r²SCAN gives NaGdO2 (I41/amd) a shear modulus G of 56 GPa and an E-modulus of 141 GPa.